Hf diffusion along the Σ11 (113)[1-10] symmetric tilt grain boundary in fcc Cu by RPBE (remark: the same calculation in r2SCAN missed its lab check) → energy of substitutional Hf relative to the lowest-energy Hf configuration there 0.00 eV, energy of the Hf–vacancy pair on the Cu lattice sites above the Hf ground-state configuration there 0.23 eV